DFT results

La6RuAg5 (Cmmm) / r2SCAN / states at the Fermi level 0.92 per eV per atom
LaPdAu11 (C2/m) / r2SCAN / states at the Fermi level 0.27 per eV per atom
Ca3Ni2P3 (Cmcm) / r2SCAN / states at the Fermi level 0.29 per eV per atom
YAu2Zn (Pnma) / r2SCAN / states at the Fermi level 0.55 per eV per atom
Nb2WMo8 (C2/m) / r2SCAN / states at the Fermi level 0.48 per eV per atom
LaFeCoGe2 (I-4m2) / r2SCAN / states at the Fermi level 0.51 per eV per atom
Ga8Al (P-1) / r2SCAN / states at the Fermi level 0.34 per eV per atom
HfNi2ZnSb2 (I-42d) / r2SCAN / states at the Fermi level 0.035 per eV per atom
U2RhIn8 (P4/mmm) / r2SCAN / states at the Fermi level 0.41 per eV per atom
Mg14CuZn (P-6m2) / r2SCAN / states at the Fermi level 0.35 per eV per atom
HoMnCu4P3 (Pnma) / r2SCAN / states at the Fermi level 0.047 per eV per atom
La2CeYN4 (P2/m) / r2SCAN / states at the Fermi level 0.42 per eV per atom